Simulation summary

r2SCAN+rVV10 predicts that Hf0.25Zr0.75O2 + 12.5 at.% Gd (cation basis), orthorhombic Pbca, antipolar, with 3.12% of O sites empty to balance the dopant charge (zero stress, one Zr21Hf7Gd4O62 special quasirandom structure (SQS)) (remark: not checked against measurements; the polar phase is strongly distorted; a more distorted form of the stress-free polar phase is lower) has an energy relative to the polar o-phase (Pca2_1) of -22.7 meV per formula unit. r2SCAN+rVV10 predicts that Eu-doped Pbcn HfO2 (6.25 cat.% Eu) with compensating O vacancies on 1.56% of O sites (zero stress, one Hf30Eu2O63 special quasirandom structure (SQS)) (remark: not checked against measurements) has an energy relative to the polar o-phase (Pca2_1) of 85.7 meV per formula unit. r2SCAN+rVV10 predicts that orthorhombic antipolar ZrO2 (space group No. 61, Pbca) containing magnesium on 6.25% and tantalum on 12.5% of its cation sites (zero stress, one Zr26Ta4Mg2O64 special quasirandom structure (SQS)) (remark: not checked against measurements) has an energy relative to the polar o-phase (Pca2_1) of -7.6 meV per formula unit. HSE06 on r2SCAN+rVV10 geometries gives Si:Hf0.75Zr0.25O2 in the antipolar Pbca phase, 3.12 cation% Si (zero stress, one Hf23Zr8SiO64 special quasirandom structure (SQS)) (remark: not checked against measurements) an energy relative to the polar o-phase (Pca2_1) of 2.2 meV per formula unit. HSE06 on r2SCAN+rVV10 geometries gives scandium and tungsten co-doped o-HfO2 (Pbcn), dopant contents 12.5% Sc and 6.25% W of cation sites (zero stress, one Hf26Sc4W2O64 special quasirandom structure (SQS)) (remark: not checked against measurements) an energy relative to the polar o-phase (Pca2_1) of -36.3 meV per formula unit. DFT (r2SCAN) predicts that Gd-doped Pbcn Hf0.75Zr0.25O2 (6.25 cat.% Gd) with compensating O vacancies on 1.56% of O sites (zero stress, one Hf23Zr7Gd2O63 special quasirandom structure (SQS)) (remark: not checked against measurements) has an energy relative to the polar o-phase (Pca2_1) of 67.5 meV per formula unit. HSE06 on r2SCAN+rVV10 geometries predicts that O-deficient, Ca-doped monoclinic Hf0.25Zr0.75O2 (P21/c), 6.25% of cation sites holding Ca and 3.12% of O sites empty for charge neutrality (zero stress, one Zr23Hf7Ca2O62 special quasirandom structure (SQS)) (remark: not checked against measurements) has an energy relative to the polar o-phase (Pca2_1) of -52.6 meV per formula unit. DFT-LDA gives O-deficient, Ho-doped monoclinic ZrO2 (P21/c), 12.5% of cation sites holding Ho and 3.12% of O sites empty for charge neutrality (zero stress, one Zr28Ho4O62 special quasirandom structure (SQS)) (remark: not checked against measurements; a more distorted form of the stress-free polar phase is lower) an energy relative to the polar o-phase (Pca2_1) of -31.5 meV per formula unit. HSE06 on r2SCAN+rVV10 geometries gives antipolar orthorhombic (Pbca) Hf0.75Zr0.25O2 with Ti on 6.25% of the cation sites (stress-free, one quasi-random Hf23Zr7Ti2O64 cell) (remark: not checked against measurements) an energy relative to the polar o-phase (Pca2_1) of -8.6 meV per formula unit. r2SCAN+rVV10 gives O-deficient, K-doped monoclinic ZrO2 (P21/c), 6.25% of cation sites holding K and 4.69% of O sites empty for charge neutrality (zero stress, one Zr30K2O61 special quasirandom structure (SQS)) (remark: not checked against measurements; a more distorted form of the stress-free polar phase is lower) an energy relative to the polar o-phase (Pca2_1) of -19.7 meV per formula unit. DFT-LDA gives antipolar orthorhombic (Pbca) ZrO2 with N on 1.56% of the anion sites and F on 1.56% of the anion sites (relaxed lattice, Zr32O62NF simulation cell) (remark: not checked against measurements) an energy relative to the polar o-phase (Pca2_1) of -11.5 meV per formula unit.